Simulation summary

formula, symmetry, theory, energy relative to the composition-weighted average of Ca₂LaInSe₄ and Ca₂LaInS₄ in their P2/m forms [meV/atom]
Ca2LaInSe3S, Pm, MS1, 1.813